Computed values

| crystal | case | functional | remark | log10(k_f/s⁻¹) at 200 °C | log10(k_f/s⁻¹) at 300 °C | log10(k_f/s⁻¹) at 400 °C |
|---|---|---|---|---|---|---|
| BH* dissociation into B* and H* on F-covered Ir(211) (14.6 F atoms nm⁻²) | slab cell with a surface area of 1.09 nm² | harmonic transition-state theory on optB88-vdW//rev-vdW-DF2 | the same calculation in rev-vdW-DF2 missed its lab check on clean surfaces' barriers; the layer rearranges into a higher form than its reference, and a lower one may exist; the layer has a lower arrangement that the search missed; the layer rearranges into a lower form than its reference | 5.2 | 6.6 | 7.6 |